Computed values

[HSE06 ΔSCF on r²SCAN+rVV10 geometries] pristine (-111) facet of m-ZrO2, surface Zr atom (bonded to 5 O, and to F of the adsorbate; 1.4 Å below the adsorbate-free surface's top heavy atom) beside reacted XeF2 (split into Xe (on Zr) and 2 × F (on Zr)), surface coverage 0.75 nm⁻² (remark: its lab check passed, but had no case like this; other products may be lower; less sure for a transition metal in a compound): Zr 3d5/2 binding energy shift relative to the substrate peak = 0.13 eV